Computed values

r2SCAN gives Au₅TiSc₄ [P4/mmm] a unscreened plasma energy of free electrons of 5.27 eV, a least unscreened plasma energy over polarisations of 5.03 eV, a lowest plasmon of 11.92 eV, a plasmonic quality −ε1/ε2 at 633 nm of 0.52, a sunlight absorbed by an opaque piece of 41 % and a daylight through a 10 nm film of 56 %.